Simulation summary

- Mg3S2Se (010) surface (Immm, No. 71), t_film = 10.6 Å: r²SCAN E_vac − E_CBM 2.47 eV
- Sr2TiPtO6 (I4/m), (100) surface, 11.0 Å film: HISS E_vac − E_CBM 4.26 eV
- Tl2Cu2SnSe4 (Fmm2), (110) surface, 12.0 Å film: HSE E_vac − E_CBM 4.43 eV
- HfZr3S8, Te substituting for S (next to 3 Zr) in a sheet, 1 in 24: N12 E_vac − E_CBM 5.06 eV
- MnGeS4 (C2/m, No. 12), atomically thin sheet, 2 monolayers: HSE (remark: doubtful) E_vac − E_CBM 6.24 eV
- ScInSe2 (11-20) surface (R3m, No. 160), t_film = 5.7 Å: GGA-PBEsol E_vac − E_CBM 3.96 eV
- Cd2ZnS2Te (11-20) surface (P3m1, No. 156), t_film = 8.3 Å: DFT-LDA E_vac − E_CBM 4.10 eV
- MgZrN2 (101) surface (I41/amd, No. 141), t_film = 4.0 Å: HSE (remark: doubtful) E_vac − E_CBM 1.96 eV
- NbSe2IBr (P-1), sheet, 4 layers: r2SCAN+D3(BJ) E_vac − E_CBM 4.14 eV
- Ba2Cu2O3, (100) film, about 13 Å thick (on the ordered crystal's own axes), with Pb for the outermost Ba: r²SCAN E_vac − E_CBM 3.11 eV
- CdHg2Zn2Se5 (010) surface (Imm2, No. 44), t_film = 8.3 Å: HSE E_vac − E_CBM 4.26 eV
- SrInN (100) surface (P4/nmm, No. 129), t_film = 3.8 Å: GGA-PBEsol E_vac − E_CBM 2.06 eV
- WTiO4 (100) surface (P21212, No. 18), t_film = 4.6 Å: GGA-PBEsol E_vac − E_CBM 5.21 eV
- Ba2SrS3, slab model of the (100) surface, ~11 Å thick ({110} of the parent cubic lattice), outermost Ba replaced by Ra: r²SCAN E_vac − E_CBM 1.55 eV
- RaAgPoF (100) surface (P4/nmm, No. 129), t_film = 9.4 Å: r²SCAN E_vac − E_CBM 2.71 eV
- HgZn4S3Te2 (010) surface (Cm, No. 8), t_film = 8.1 Å: GGA-PBEsol E_vac − E_CBM 3.85 eV